DFT results

formula	symmetry	system	theory	distance from the H atom to its nearest neighbour, Te (charge +1) [Å]	distance from the H atom to its nearest neighbour, Sb (charge -1) [Å]
Bi$_3$SbTe$_6$	R-3m	hydrogen interstitial, an ordered alloy	DD-RSH-CAM	1.75	1.72